As1 Ga2 In2 P2 Sb1 [P2] | r²SCAN+rVV10 (remark: doubtful: it includes the strain energy of another functional's geometry) | energy of mixing from In2Ga2P3Sb and In2Ga2As3Sb in the Cmm2 structure 2.602 meV/atom